First-principles data

Within r2SCAN meta-GGA, Cd3HgSSe3 (space group P3m1, trigonal) is found to have a reciprocal of the direction-averaged inverse hole effective mass of 0.187 m0, a Voigt–Reuss–Hill shear modulus of 14.78 GPa, a Hill-averaged Young's modulus of 40.57 GPa, a C11 of 73.98 GPa and a C12 of 45.64 GPa.
Within vdW-DF3-opt2, CO2 (space group Pbcn, orthorhombic) is found to have a theoretical lowest direct bandgap of 6.404 eV.
Within MS1, Rb4BeAsP (space group Cm, monoclinic) (remark: doubtful: it includes the strain energy of another functional's geometry) is found to have a ΔE_f of -0.4 eV atom⁻¹.
intermetallic Co2PdPtFe8 (space group C2/m, monoclinic) was studied in DFT (PBEsol), where its density ρ equals 10.09 g cm⁻³, its mean nearest-neighbour distance equals 2.436 Å, its cell length a equals 5.791 Å, its unit-cell edge length b equals 8.167 Å, its cell parameter along the c axis equals 6.198 Å and its lattice angle β of the conventional cell equals 103.5 degrees.
Cd3MgSe4 (space group R3m) was studied in HSE06 hybrid DFT, where its theoretical lowest direct bandgap equals 1.809 eV, its reciprocal of the direction-averaged inverse hole effective mass equals 0.342 m0, its Voigt–Reuss–Hill shear modulus equals 16.72 GPa, its Hill-averaged Young's modulus equals 45.12 GPa, its C11 equals 77.28 GPa and its C12 equals 38.74 GPa.
intermetallic CrPt4Ni3 (space group I4/mmm, tetragonal) (-3.6% uniaxial strain along [001]) was studied in DFT-LDA, where its magnetic moment per atom equals 0.1 μ_B/atom.
Within HSE06 hybrid DFT, Pb4SnSe2Te3 (space group Imm2) (+4.5% biaxial strain in the (010) plane, other dimensions held) is found to have a theoretical bandgap energy of 1.0 eV.
the iron copper selenide FeCuSe3 (space group R-3, rhombohedral) was studied in r2SCAN meta-GGA (remark: doubtful: it includes the strain energy of another functional's geometry), where its ΔE_f equals -0.1 eV atom⁻¹.
Within HISS, the copper aluminum indium sulfide Cu4AlInS6 (space group Cm, monoclinic) is found to have a mean atomic volume of 19 Å³/atom.
ordered Sn0.1Ge0.1Si0.8 (space group Imm2, orthorhombic) (+2% uniaxial strain along [001]) was studied in PET-MAD-S 1.6 (machine-learned potential), where its mean atomic volume equals 22 Å³/atom.
Within r2SCAN+D3(BJ), CBrN (space group I4mm) (remark: doubtful) is found to have a reciprocal of the direction-averaged inverse hole effective mass of 1.573 m0.
TaFe6Ga (space group P4/mmm) (+3% uniaxial strain along [001]) was studied in TM, where its magnetic moment per atom equals 1.5 μ_B/atom.
the calcium chromium bromide CaCrBr6 (space group R-3, rhombohedral) was studied in r2SCAN meta-GGA (remark: doubtful: two programs disagree under PBEsol), where its cell length a equals 6.692 Å.
Within WC, BaSrScFeO6 (space group F-43m, cubic) is found to have a maximum local spin moment of 2.201 μB.
C18H10Cl2O2S2 (space group P-1, triclinic) (at 0.5 GPa) was studied in r2SCAN+D3(BJ) (remark: doubtful), where its reciprocal of the direction-averaged inverse hole effective mass equals 4.948 m0.
Within DFT-LDA, the sodium thallium chloride Na2TlCl5 (space group I4mm, tetragonal) is found to have a mean atomic volume of 33 Å³/atom.